gaseous Sr(allyl), name: (allyl)strontium by binary-encounter-Bethe (BEB) theory on Hartree-Fock orbitals with an ωB97M-V threshold (remark: not checked against measurements) -> Maxwellian electron-impact ionization rate coefficient at Te = 2 eV 6.8e-15 m³/s, Maxwellian electron-impact ionization rate coefficient at Te = 3 eV 2.1e-14 m³/s, Maxwellian electron-impact ionization rate coefficient at Te = 5 eV 6e-14 m³/s, Maxwellian electron-impact ionization rate coefficient at Te = 10 eV 1.6e-13 m³/s
RuAl(110) (clean surface), F atom (bonded to W, and to Ru of the surface) of intact adsorbed WF6, surface concentration Γ = 1.00 nm⁻² by RPBE ΔSCF on r2SCAN+rVV10 geometries (remark: its lab check passed, but had no case like this; partly dissociated, with a bond stretched by over 18%; at best metastable, as a reacted form is lower) -> F 1s core-level binding energy relative to EF (calibrated against one experimental peak) 684.53 eV
Al–amidinate cleavage on Al/Ir-terminated IrAl(110) (Al(N(CH3)2)2(Me-amd)* → Al(N(CH3)2)2* + Me-amd*), Me-amd: N,N'-dimethylacetamidinate by rev-vdW-DF2 (remark: this method puts whole depositions too far uphill) -> reaction energy relative to isolated adsorbed species, without coadsorbate interactions -0.38 eV
extra O atom at an interstitial site near the amorphous Al2O3/amorphous InGa3Zn2O8 interface, 2.9 Å from interface 2 in a-Al2O3, bonded to 4 Al for q = +2 and to 3 Al for q = -2 by TASK (remark: one site in one model; one charge is only metastable; the glass itself may hold the carrier; the defect moves or rebonds away from this site; the same calculation in HSE06 missed its lab check) -> thermodynamic charge-state transition energy (+2/+1) measured from the valence band top of amorphous InGa3Zn2O8 -0.04 eV, thermodynamic charge-state transition energy (+2/0) measured from the valence band top of amorphous InGa3Zn2O8 -0.32 eV
amorphous In-Ga-Zn oxide (In:Ga:Zn = 2:1:2), Ga atom (bonded to 4 O; 3.34 Å from the defect) at an O vacancy holding two H (charge 0; as two H on metals; the missing O was bonded to 3 In and 1 Ga; nearest metals Ga at 1.9 Å, In at 2.3 Å, In at 2.6 Å, In at 2.6 Å and Ga at 3.3 Å) by LAK on r2SCAN geometries (remark: such values missed their lab check; a learned potential made the glass; the sign means little, as η is near 1) -> ⁷¹Ga quadrupolar coupling constant C_Q -20.6 MHz
diamond cubic Si (space group Fd-3m), Nb_Si defect, charge 0, spin 1/2, about D2d symmetry, nucleus: Si with 4 Si at 2.35 to 2.36 Å, 4.5 Å from the atom with the most spin, mean of 4 alike by DD-PBE0 on HSE06 geometries (remark: the isotropic part lacks core polarization) -> isotropic hyperfine constant a(²⁹Si) 0.97 MHz, axial component b of the ²⁹Si hyperfine tensor (A∥ = a + 2b) 0.17 MHz
unsupported (001) nanosheet comprising 12 cationic layers of orthorhombic Pca21-Hf0.5Zr0.5O2, polar axis [001], Hf planes alternating with Zr planes, adsorbed F⁻ (positive face) and F on O sites (negative face), each at a coverage of 1 per 26 Å² by PBEsol on r2SCAN+rVV10 geometries (remark: not checked against measurements) -> γ_surf (mean of both faces, relative to the crystal and free HF and H2O at 0 K) 1.03 J/m2, energy with respect to the bulk monoclinic (P21/c) phase and isolated HF and H2O molecules at 0 K 198.0 meV per cation, relative energy of the parent bulk polymorph, referenced to bulk monoclinic P21/c 55.8 meV per cation, vacuum level on the side the polarization points toward minus that on the opposite side -0.49 eV
bare NiSi(010), in the setting Pnma, whose b is the shortest axis, C atom (bonded to 3 H and Si; one of 3 alike) of intact adsorbed SiHMe3, coverage 0.89 per nm² by RPBE ΔSCF on r2SCAN+rVV10 geometries (remark: its lab check passed, but had no case like this; the thin slab distorts; the surface is metastable, as it has a lower form; the hole is probably overscreened in this small cell) -> C 1s core-level binding energy relative to EF (calibrated against one experimental peak) 284.57 eV
bare TiN(100), full inhibitor layer of bis(dimethylamino)dimethylsilane (bound by SiMe2(NMe2)2 → SiC4H12N* + C2H6N*), 1.78 nm² cell, 1.1 molecules per nm² by r2SCAN+rVV10 -> work function Φ 2.37 eV
ZrRhGe (space group Pnma), r²SCAN meta-GGA geometry, axes labelled c, a, b from longest to shortest by r2SCAN + spin-orbit coupling + Boltzmann transport with a constant mean free path (remark: not checked against measurements) -> three-axis-averaged transverse orbital Δρ/ρ(0) at Bℓ = 100 T nm (ℓ the mean free path) 1.8 %, three-axis-averaged transverse orbital Δρ/ρ(0) at Bℓ = 1000 T nm (ℓ the mean free path) 39 %, longitudinal Lorentz-force magnetoresistance Δρ/ρ0 (three-axis mean, B × mean free path = 100 T nm) 0.36 %, longitudinal Lorentz-force magnetoresistance Δρ/ρ0 (three-axis mean, B × mean free path = 1000 T nm) 10 %
InGaZnO4 in the amorphous state, reaction Zn-O + HF → Zn-F + H-O of one molecule with one Zn-O bond, one reaction site selected for a low transition state, bond length 2.05 Å, 4 O on the attacked Zn, 2 Ga and 2 Zn on the leaving O, angles to that bond at O of 99°, 113° and 126° by r2SCAN+rVV10 (remark: this method missed its lab check on reaction energies; a learned potential made the glass; other bonds change too; the search is unsure in glasses with a metal; the molecule falls apart with no barrier) -> reaction Gibbs energy at 25 °C and 1 bar partial pressure of each gas -0.06 eV, reaction Gibbs energy at 400 °C and 1 bar partial pressure of each gas 0.50 eV, reaction Gibbs energy at 900 °C and 1 bar partial pressure of each gas 1.24 eV
Si(001) with an overlayer of Si3N4, Si atom (bonded to 4 Si at 2.36 to 2.51 Å; 4.2 Å from the defect's centre; 8.1 Å into the Si from the interface) at interstitial H (charge -1; 8.1 Å into the Si from the interface) in a stack by HSE06 ΔSCF (remark: atoms' shifts narrowly missed their lab check; one small model of the interface; the frozen core made Si's shifts 12% too large in test molecules) -> Si 2p CLS vs. the same atom with the defect absent -0.72 eV
gaseous (benzene)(1,3-cyclohexadiene)ruthenium (Ru(C6H6)(chd)), Ru atom (bonded to 10 C), free molecule by RPBE ΔSCF on r2SCAN+rVV10 geometries (remark: its lab check passed, but lacked some of these elements; its calibration, in a metal, may not carry over; less sure for a transition metal in a compound) -> binding energy Eb of the ruthenium 3d5/2 level with respect to the vacuum level on a scale anchored to one measured peak 285.29 eV
amorphous SiO2 with 4.1 Si-CH3 per nm², C atom (bonded to H, O and 2 C) of intact adsorbed AlMe2(OiPr), coverage 0.69 per nm² by r2SCAN ΔSCF on r2SCAN+rVV10 geometries (remark: its lab check passed, but had no case like this; one small patch, and a learned potential made the glass) -> EB(C 1s) (adsorbate-free surface E_vac = 0, calibrated to one experimental line) 291.73 eV
InP (space group F-43m), C on P's site at the intrinsic stacking fault on (111), charge -1 by PBEsol on rescaled r2SCAN geometries (VASP) (remark: not checked against measurements; uncertain by about 0.005 eV from the potential step across the fault) -> dopant segregation energy at the site closest to the fault plane, taken from the side of the polar fault with the lower dopant energy, negative values meaning segregation is favored 0.035 eV, minimum segregation energy over sites near the planar fault, for the side of the polar fault on which the defect has the lower energy, negative if bound to the fault 0.011 eV
gas-phase reaction AlF(OH)2 → AlF(OH) + OH by a collision-limit estimate on r2SCAN-D4//PBE0-D3(BJ) (remark: not checked against measurements) -> maximum possible log10 k∞ at 200 °C, k∞ in s⁻¹ -38.6, maximum possible log10 k∞ at 300 °C, k∞ in s⁻¹ -28.8, maximum possible log10 k∞ at 400 °C, k∞ in s⁻¹ -21.8
a-Al2O3 with OH coverage of 7.2 nm⁻², surface O atom (bonded to H and Al, and to W of the adsorbate; 0.6 Å below the adsorbate-free surface's top heavy atom) beside reacted W(NtBu)2(NMe2)2 (turned into C12H31N4W (with H from the slab, on O)), surface concentration Γ = 0.45 nm⁻² by PBEsol ΔSCF on r2SCAN+rVV10 geometries (remark: its lab check passed, but had no case like this; one small patch, and a learned potential made the glass; the surface is metastable, as it has a lower form; other products may be lower) -> EB(O 1s) (adsorbate-free surface E_vac = 0, calibrated to one experimental line) 537.13 eV, oxygen 1s core-electron binding energy shift (ΔCEBE) from the same level in the substrate 1.09 eV
Ir interstitial in a-MoN, relaxed from the largest voids, site-averaged by PBEsol on r2SCAN geometries (remark: not checked against measurements; a learned potential made the glass) -> solution energy relative to bulk Ir 0.94 eV
free pair of neutral sodium and lutetium atoms, most stable electronic state found within the spin-unrestricted approach by scalar-relativistic Hartree-Fock (remark: unlike r2SCAN's) -> number of excess majority-spin electrons at a distance of 0.7 Å 4, number of excess majority-spin electrons at a distance of 0.8 Å 4, number of excess majority-spin electrons at a distance of 0.9 Å 2, number of excess majority-spin electrons at a distance of 1 Å 2, number of excess majority-spin electrons at a distance of 1.1 Å 2, number of excess majority-spin electrons at a distance of 1.2 Å 2
wurtzite GaN (space group P63mc), Fe on Ga's site next to a vacancy of Ga, charge -2, spin 3, about C1 symmetry, nucleus: Ga with 4 N at 1.92 to 1.96 Å, 4.5 Å from the atom with the most spin by PBEsol on HSE06 geometries (remark: not a gapped ground state in this method) -> e²qQ/h for ⁶⁹Ga 12.9 MHz, integrated spin magnetization in the atom's Voronoi volume -0.001 electrons
Ta on Hf's site in free-standing monolayer 1T-HfSe2 by r2SCAN+rVV10 (remark: depends on the cell's size; such values missed their lab check) -> trap level Et − Ev (-/2-) 1.30 eV, trap depth Ec − Et (-/2-) -0.34 eV, vacuum-referenced (-1/-2) charge transition level -4.60 eV
charge-compensated La-doped tetragonal HfO2 (P42/nmc) with La on 6.25% of cation sites and vacancies on 1.56% of O sites, lattice-matched to the polar phase's (001) plane under -3% biaxial strain, own minimum-energy orientation, cation disorder from a single Hf30La2O63 SQS by HSE06 on r2SCAN+rVV10 geometries (remark: not checked against measurements; the tetragonal cell is distorted, and is tetragonal only on average) -> calculated bandgap energy (counting any defect levels) 5.78 eV
dissociation of adsorbed CH2OH into adsorbed CHOH and H on Co(0001) by RPBE//rev-vdW-DF2 (remark: not checked against measurements) -> reaction energy relative to isolated adsorbed species, without coadsorbate interactions -0.21 eV
gas-phase dissociative ionization e⁻ + Zn(iPr)2 → Zn(iPr) + iPr⁺ + 2 e⁻ by PBE0-D3(BJ)//ωB97X-D3(BJ) (remark: not checked against measurements) -> 0 K thermochemical limit for the reaction 9.73 eV
W (space group Im-3m), fully relaxed (123)[11-1] shear deformation by r2SCAN meta-GGA -> strain perpendicular to the slip plane at a shear strain of 21% 3.8 %, strain perpendicular to the slip plane at a shear strain of 22.5% 4.1 %, strain perpendicular to the slip plane at a shear strain of 24.5% 4.4 %, strain perpendicular to the slip plane at a shear strain of 28% 4.9 %
reaction Rh(cod)(Cp)* → Rh(cyclo[CCH2CH2CHCHCH2CH2CH])(Cp)* + H* on Rh(211), cod: 1,5-cyclooctadiene by harmonic transition-state theory on optB88-vdW//rev-vdW-DF2 (remark: the same calculation in rev-vdW-DF2 missed its lab check on barriers) -> log₁₀ of the forward rate constant kf (s⁻¹) at 200 °C 9.5, log₁₀ of the forward rate constant kf (s⁻¹) at 300 °C 10.2, log₁₀ of the forward rate constant kf (s⁻¹) at 400 °C 10.6, log10 of the reverse rate constant in s⁻¹ at 300 °C, per site at unit coverages -4.4, base-10 logarithm of the reactive sticking coefficient at 300 °C 0.0
dissociation of adsorbed CH3OH into adsorbed CH3O and H on Ru(0001) by r2SCAN+rVV10//rev-vdW-DF2 (remark: not checked against measurements) -> reaction energy relative to isolated adsorbed species, without coadsorbate interactions -0.77 eV
amorphous oxide with a metal composition of In:Ga:Zn = 2:1:1, O atom (bonded to 2 In and 1 Ga; 2.66 Å from the defect) at interstitial H (charge +1; as a hydroxyl; nearest metals In at 2.6 Å, In at 2.7 Å, In at 2.7 Å, Zn at 2.8 Å and Ga at 3.2 Å) by r2SCAN meta-GGA (remark: such values missed their lab check; a learned potential made the glass) -> C_Q(¹⁷O) 3.70 MHz, asymmetry parameter η of the electric field gradient tensor 0.60
the aqueous cleavage of the Si-O bond of SiF2-O in the ring SiF2O(SiH2O) (a cluster model of strained SiO2) by HF2⁻, 3 further explicit waters, etchant at 1 mol/L, associative path by LC-ωPBE-D3(BJ)/SMD//B3LYP-D4 (remark: this method missed its lab check; the change with temperature is unreliable) -> log₁₀(k_TST/s⁻¹) per bond (80 °C, [etchant] = 1 M) 6.7
the gas-phase dissociative ionization e⁻ + W(NtBu)2(NMe2)2 → W(NtBu)(NMe2)2 + NtBu⁺ (rearranged) + 2 e⁻ by B2GP-PLYP-D3(BJ)//ωB97X-D3(BJ) (remark: not checked against measurements) -> 0 K thermochemical limit for the reaction 11.71 eV
β-Si3N4, Si_N–V_N center, charge +1, C1 symmetry, atom: the defect's Si, with 1 N and 3 Si as neighbours by r2SCAN meta-GGA -> on-site force constant along the stiffest axis (all other atoms fixed) 29.1 eV/Å², middle eigenvalue of the on-site force-constant matrix with all other atoms held fixed 27.9 eV/Å², self-force constant along the softest principal axis with the rest of the lattice frozen 12.6 eV/Å²
Si-doped Pca21 ZrO2, 6.25% of cation sites, with (010)-layered dopants occupying adjacent cation planes in sequence, supercell of Zr30Si2O64, σij = 0 for all components by DFT (PBEsol) (remark: not checked against measurements) -> a-axis lattice parameter 5.266 Å, lattice parameter b 5.027 Å, lattice constant c 5.064 Å